Simulation summary

HSE06 predicts that the (101) surface of NbRh5In4 (P4/mmm) (11.9 Å film) has an electronic DOS in a window of about ±0.2 eV centered on the Fermi energy of 0.368 states/eV per atom.
r2SCAN gives a (100) slab of GaPd₂LaGe (P4/nmm, No. 129) (8.6 Å film) an electronic DOS in a window of about ±0.2 eV centered on the Fermi energy of 0.569 states/eV per atom.
r2SCAN gives a (101) slab of AgZr₅ (P4/mmm, No. 123) (9.2 Å film) an electronic DOS in a window of about ±0.2 eV centered on the Fermi energy of 1.094 states/eV per atom.
HSE06 predicts that a (110) slab of ZnPd₂Sc₃ (P4/mmm, No. 123) (7.0 Å film) (remark: doubtful) has an electronic DOS in a window of about ±0.2 eV centered on the Fermi energy of 0.520 states/eV per atom.
PBEsol gives the (100) surface of YAuCuSi2 (I-4m2) (12.1 Å film) (remark: doubtful) an electronic DOS in a window of about ±0.2 eV centered on the Fermi energy of 0.350 states/eV per atom.
r2SCAN predicts that Mo₂V₃ (R3̄m, No. 166) has an electronic DOS in a window of about ±0.2 eV centered on the Fermi energy of 0.825 states/eV per atom.
rev-vdW-DF2 predicts that GaCoRuV (P4mm, No. 99) has an electronic DOS in a window of about ±0.2 eV centered on the Fermi energy of 0.919 states/eV per atom, a Fermi velocity averaged over the Fermi surface of 1.725 10⁵ m/s, a spin polarization P close to the Fermi level of 22.92 % and a largest local magnetic moment (spin contribution) of 0.516 Bohr magnetons.
HSEsol predicts that a (110) slab of PtCuSb (F4̄3m, No. 216) (12.9 Å film) has an electronic DOS in a window of about ±0.2 eV centered on the Fermi energy of 0.363 states/eV per atom.
HSE06 gives a (101̄0) slab of AlYSi (P6̄2m, No. 189) (6.0 Å film) an electronic DOS in a window of about ±0.2 eV centered on the Fermi energy of 0.297 states/eV per atom.
HSE06 predicts that a (100) slab of IrTi₄Zr (C2/m, No. 12) (16.1 Å film) has an electronic DOS in a window of about ±0.2 eV centered on the Fermi energy of 0.511 states/eV per atom.
optPBE-vdW predicts that Al₅Rh₂Hf (I4/mmm, No. 139) has an electronic DOS in a window of about ±0.2 eV centered on the Fermi energy of 0.451 states/eV per atom.
r2SCAN predicts that a (112̄0) slab of GaPdO₂ (R3̄m, No. 166) (7.3 Å film) has an electronic DOS in a window of about ±0.2 eV centered on the Fermi energy of 0.155 states/eV per atom.